Simulation summary

According to r2SCAN, BaZnOTe in Cmcm has a volumetric mass density of 6.08 g/cm^3, an energy relative to competing phases of 92 meV/atom and a cohesive energy of the solid of 3.94 eV per atom.